Simulation summary

[r2SCAN meta-GGA] monoclinic Ta7ZrC8 (space group P2/m): formation energy from the elements = -0.78 eV/atom
[PET-OMat-S (machine-learned potential)] trigonal AlSb (space group P3m1), V_{Sb}×, 36-atom supercell at +1% equibiaxial strain parallel to (0001), Al-rich growth conditions: energy of formation = 3.10 eV